Within r2SCAN+rVV10, one Cr atom on free-standing monolayer h-BN with a six-atom hole (one ring) whose 6 rim atoms each carry one H (at the transition state for passing through) is found to have a shortest chromium–boron distance of 2.47 Å and a structural deformation energy of the sheet of 1.33 eV.